Simulation summary

Calculations on Mg6NiAg5 (Immm) with r2SCAN yield an electrons per atom (filled shells, Ni 3d) of 9.1, a band centre from the Fermi level (filled shells, Ni 3d) of -1.35 eV, an electrons per atom (filled shells, Ag 4d) of 9.9 and a band centre from the Fermi level (filled shells, Ag 4d) of -5.40 eV.

Calculations on YbNiAl (P-62m) with r2SCAN yield an electrons per atom (filled shells, Yb 5d) of 2.1, a band centre from the Fermi level (filled shells, Yb 5d) of -2.74 eV, an electrons per atom (filled shells, Yb 4f) of 13.6, a band centre from the Fermi level (filled shells, Yb 4f) of -0.38 eV, an electrons per atom (filled shells, Ni 3d) of 8.9 and a band centre from the Fermi level (filled shells, Ni 3d) of -1.90 eV.

With r2SCAN, we obtain for La2MgZn4Si3 (P-4m2) an electrons per atom (filled shells, La 5d) of 2.6, a band centre from the Fermi level (filled shells, La 5d) of -2.80 eV, an electrons per atom (filled shells, La 4f) of 0.2, a band centre from the Fermi level (filled shells, La 4f) of -1.98 eV, an electrons per atom (filled shells, Zn 3d) of 9.9 and a band centre from the Fermi level (filled shells, Zn 3d) of -8.14 eV.

Calculations on FeRh5Zn2B2 (P4/mbm) with r2SCAN yield an electrons per atom (filled shells, Fe 3d) of 6.4, a band centre from the Fermi level (filled shells, Fe 3d) of -3.85 eV, an electrons per atom (filled shells, Rh 4d) of 8.4, a band centre from the Fermi level (filled shells, Rh 4d) of -2.99 eV, an electrons per atom (filled shells, Zn 3d) of 10 and a band centre from the Fermi level (filled shells, Zn 3d) of -7.19 eV.

With r²SCAN+U, we obtain for Cu3MnO6 (Cmmm) an electrons per atom (filled shells, Cu 3d) of 9.0, a band centre from the Fermi level (filled shells, Cu 3d) of -4.68 eV, an electrons per atom (filled shells, Mn 3d) of 4.9, a band centre from the Fermi level (filled shells, Mn 3d) of -3.93 eV, an electrons per atom (filled shells, O 2p) of 5.0 and a band centre from the Fermi level (filled shells, O 2p) of -3.50 eV.

With r2SCAN, we obtain for ScZrTiIn (P4/nmm) an electrons per atom (filled shells, Sc 3d) of 1.9, a band centre from the Fermi level (filled shells, Sc 3d) of -1.11 eV, an electrons per atom (filled shells, Zr 4d) of 3.2, a band centre from the Fermi level (filled shells, Zr 4d) of -1.36 eV, an electrons per atom (filled shells, Ti 3d) of 2.8 and a band centre from the Fermi level (filled shells, Ti 3d) of -1.16 eV.

With r2SCAN, we obtain for CaLaGa3OS6 (P21) an electrons per atom (filled shells, La 5d) of 1.4, a band centre from the valence band top (filled shells, La 5d) of -2.49 eV, an electrons per atom (filled shells, La 4f) of 0.2, a band centre from the valence band top (filled shells, La 4f) of -1.46 eV, an electrons per atom (filled shells, Ga 4s) of 0.9 and a band centre from the valence band top (filled shells, Ga 4s) of -7.13 eV.

Calculations on Y2RuRh (P4/mmm) with r2SCAN yield an electrons per atom (filled shells, Y 4d) of 2.0, a band centre from the Fermi level (filled shells, Y 4d) of -2.02 eV, an electrons per atom (filled shells, Ru 4d) of 7.5, a band centre from the Fermi level (filled shells, Ru 4d) of -1.45 eV, an electrons per atom (filled shells, Rh 4d) of 8.5 and a band centre from the Fermi level (filled shells, Rh 4d) of -2.20 eV.

With r2SCAN, we obtain for La2YGe2 (P4/mbm) an electrons per atom (filled shells, Ge 4s) of 1.4, a band centre from the Fermi level (filled shells, Ge 4s) of -7.73 eV, an electrons per atom (filled shells, Ge 4p) of 3.0 and a band centre from the Fermi level (filled shells, Ge 4p) of -1.57 eV.

With r2SCAN, we obtain for RbTlF4 (Pbcm) an electrons per atom (filled shells, Rb 4p) of 6.0, a band centre from the valence band top (filled shells, Rb 4p) of -6.77 eV, an electrons per atom (filled shells, Tl 6s) of 0.7, a band centre from the valence band top (filled shells, Tl 6s) of -4.50 eV, an electrons per atom (filled shells, Tl 6p) of 0.5 and a band centre from the valence band top (filled shells, Tl 6p) of -2.36 eV.

Calculations on Hf2Pd3Pt3 (Pmmm) with r2SCAN yield an electrons per atom (filled shells, Hf 5d) of 2.8, a band centre from the Fermi level (filled shells, Hf 5d) of -4.51 eV, an electrons per atom (filled shells, Pd 4d) of 9.2, a band centre from the Fermi level (filled shells, Pd 4d) of -4.22 eV, an electrons per atom (filled shells, Pt 5d) of 9.0 and a band centre from the Fermi level (filled shells, Pt 5d) of -4.45 eV.

With r²SCAN+rVV10, we obtain for C11H11ClFeSi (Cc) an electrons per atom (filled shells, Fe 3d) of 6.7, a band centre from the valence band top (filled shells, Fe 3d) of -0.67 eV, an electrons per atom (filled shells, Si 3p) of 1.9, an electrons per atom (filled shells, C 2p) of 3.2, an electrons per atom (filled shells, H 1s) of 0.6 and a band centre from the valence band top (filled shells, H 1s) of -6.48 eV.

Calculations on C14H12O10Pb2S2 (P21/c) with r²SCAN+rVV10 yield an electrons per atom (filled shells, C 2p) of 2.8, a band centre from the valence band top (filled shells, C 2p) of -4.65 eV, an electrons per atom (filled shells, O 2p) of 4.8, a band centre from the valence band top (filled shells, O 2p) of -3.27 eV, an electrons per atom (filled shells, S 3p) of 1.5 and a band centre from the valence band top (filled shells, S 3p) of -6.88 eV.

Calculations on V12CoSi3 (Pmmm) with r2SCAN yield an electrons per atom (filled shells, V 3d) of 4.0, a band centre from the Fermi level (filled shells, V 3d) of -1.70 eV, an electrons per atom (filled shells, Co 3d) of 7.8, a band centre from the Fermi level (filled shells, Co 3d) of -2.31 eV, an electrons per atom (filled shells, Si 3p) of 3.2 and a band centre from the Fermi level (filled shells, Si 3p) of -3.68 eV.

With r2SCAN, we obtain for Sc4Pd5Al (P4/mmm) an electrons per atom (filled shells, Sc 3d) of 1.7, a band centre from the Fermi level (filled shells, Sc 3d) of -2.50 eV, an electrons per atom (filled shells, Pd 4d) of 9.3, a band centre from the Fermi level (filled shells, Pd 4d) of -3.76 eV, an electrons per atom (filled shells, Al 3p) of 2.2 and a band centre from the Fermi level (filled shells, Al 3p) of -3.77 eV.

With r²SCAN+U, we obtain for ZnNiTi(PO4)3 (R3c) an electrons per atom (filled shells, P 3p) of 1.0, a band centre from the Fermi level (filled shells, P 3p) of -5.55 eV, an electrons per atom (filled shells, O 2p) of 5.0 and a band centre from the Fermi level (filled shells, O 2p) of -3.40 eV.

With r²SCAN+rVV10, we obtain for Pt2SbTe (R3m) an electrons per atom (filled shells, Pt 5d) of 9.0, a band centre from the Fermi level (filled shells, Pt 5d) of -3.40 eV, an electrons per atom (filled shells, Sb 5s) of 1.8, a band centre from the Fermi level (filled shells, Sb 5s) of -9.19 eV, an electrons per atom (filled shells, Sb 5p) of 3.1 and a band centre from the Fermi level (filled shells, Sb 5p) of -3.32 eV.

Calculations on Ba3In7Sn4 (C2/m) with r2SCAN yield an electrons per atom (filled shells, Ba 5p) of 6.0, a band centre from the Fermi level (filled shells, Ba 5p) of -14.31 eV, an electrons per atom (filled shells, In 5s) of 1.4, a band centre from the Fermi level (filled shells, In 5s) of -5.07 eV, an electrons per atom (filled shells, In 5p) of 2.0 and a band centre from the Fermi level (filled shells, In 5p) of -3.22 eV.

Calculations on YbAgBi (P63mc) with r²SCAN+rVV10 yield an electrons per atom (filled shells, Yb 5d) of 1.8, an electrons per atom (filled shells, Yb 4f) of 13.9, a band centre from the Fermi level (filled shells, Yb 4f) of -0.35 eV, an electrons per atom (filled shells, Ag 4d) of 9.8, a band centre from the Fermi level (filled shells, Ag 4d) of -5.77 eV and an electrons per atom (filled shells, Bi 6s) of 1.5.

With r2SCAN, we obtain for La3Pt2Si4 (C2/m) an electrons per atom (filled shells, La 5d) of 2.1, a band centre from the Fermi level (filled shells, La 5d) of -2.47 eV, an electrons per atom (filled shells, La 4f) of 0.2, a band centre from the Fermi level (filled shells, La 4f) of -1.89 eV, an electrons per atom (filled shells, Pt 5d) of 8.9 and a band centre from the Fermi level (filled shells, Pt 5d) of -3.76 eV.

With r2SCAN, we obtain for Sr4GaGe3 (Pmm2) an electrons per atom (filled shells, Ge 4p) of 3.6 and a band centre from the Fermi level (filled shells, Ge 4p) of -2.06 eV.

Calculations on LaRhIrSi2 (I-4m2) with r2SCAN yield an electrons per atom (filled shells, Ir 5d) of 8.0, a band centre from the Fermi level (filled shells, Ir 5d) of -3.73 eV, an electrons per atom (filled shells, Si 3p) of 2.7 and a band centre from the Fermi level (filled shells, Si 3p) of -4.06 eV.

With r2SCAN, we obtain for Ca3Pt4Zn7 (C2/m) an electrons per atom (filled shells, Pt 5d) of 9.5, a band centre from the Fermi level (filled shells, Pt 5d) of -3.22 eV, an electrons per atom (filled shells, Zn 3d) of 10 and a band centre from the Fermi level (filled shells, Zn 3d) of -7.40 eV.

Calculations on ZrPd2Au (I4/mmm) with r2SCAN yield an electrons per atom (filled shells, Zr 4d) of 2.9, a band centre from the Fermi level (filled shells, Zr 4d) of -3.05 eV, an electrons per atom (filled shells, Pd 4d) of 9.3, a band centre from the Fermi level (filled shells, Pd 4d) of -3.27 eV, an electrons per atom (filled shells, Au 5d) of 9.6 and a band centre from the Fermi level (filled shells, Au 5d) of -5.27 eV.

With r2SCAN, we obtain for Mg2ZrPt3 (P-3m1) an electrons per atom (filled shells, Zr 4d) of 3.1, a band centre from the Fermi level (filled shells, Zr 4d) of -3.46 eV, an electrons per atom (filled shells, Pt 5d) of 9.2 and a band centre from the Fermi level (filled shells, Pt 5d) of -3.60 eV.

Calculations on C37H18Cl12O6P2 (R3) with r²SCAN+rVV10 yield an electrons per atom (filled shells, C 2p) of 2.7, a band centre from the valence band top (filled shells, C 2p) of -5.35 eV, an electrons per atom (filled shells, H 1s) of 0.7, a band centre from the valence band top (filled shells, H 1s) of -6.03 eV, an electrons per atom (filled shells, P 3p) of 1.7 and a band centre from the valence band top (filled shells, P 3p) of -6.94 eV.

With r2SCAN, we obtain for LaCuGa (Pnma) an electrons per atom (filled shells, La 5d) of 2.3, a band centre from the Fermi level (filled shells, La 5d) of -2.17 eV, an electrons per atom (filled shells, La 4f) of 0.2, a band centre from the Fermi level (filled shells, La 4f) of -1.46 eV, an electrons per atom (filled shells, Cu 3d) of 9.6 and a band centre from the Fermi level (filled shells, Cu 3d) of -3.13 eV.

Calculations on Ta8Pt (Fmmm) with r2SCAN yield an electrons per atom (filled shells, Ta 5d) of 4.0, a band centre from the Fermi level (filled shells, Ta 5d) of -1.98 eV, an electrons per atom (filled shells, Pt 5d) of 8.7 and a band centre from the Fermi level (filled shells, Pt 5d) of -4.56 eV.

Calculations on La2Rh3PtSn4 (P-4m2) with r2SCAN yield an electrons per atom (filled shells, Pt 5d) of 9.0, a band centre from the Fermi level (filled shells, Pt 5d) of -3.53 eV, an electrons per atom (filled shells, Sn 5s) of 1.3, a band centre from the Fermi level (filled shells, Sn 5s) of -7.89 eV, an electrons per atom (filled shells, Sn 5p) of 2.6 and a band centre from the Fermi level (filled shells, Sn 5p) of -3.09 eV.

Calculations on AcAg2Zn3 (P6/mmm) with r2SCAN yield an electrons per atom (filled shells, Ac 6d) of 3.0, a band centre from the Fermi level (filled shells, Ac 6d) of -2.20 eV, an electrons per atom (filled shells, Ac 5f) of 0.5, a band centre from the Fermi level (filled shells, Ac 5f) of -3.04 eV, an electrons per atom (filled shells, Ag 4d) of 9.8 and a band centre from the Fermi level (filled shells, Ag 4d) of -5.31 eV.

Calculations on BaRh2AsP (I4mm) with r2SCAN yield an electrons per atom (filled shells, As 4p) of 3.8, a band centre from the Fermi level (filled shells, As 4p) of -4.14 eV, an electrons per atom (filled shells, P 3p) of 3.7 and a band centre from the Fermi level (filled shells, P 3p) of -4.60 eV.

Calculations on Ba2MnZrSe5 (Cmc21) with r²SCAN+rVV10 yield an electrons per atom (filled shells, Ba 5p) of 6.0, a band centre from the valence band top (filled shells, Ba 5p) of -12.44 eV, an electrons per atom (filled shells, Mn 3d) of 5.3, a band centre from the valence band top (filled shells, Mn 3d) of -2.39 eV, an electrons per atom (filled shells, Zr 4d) of 2.6 and an electrons per atom (filled shells, Se 4p) of 5.0.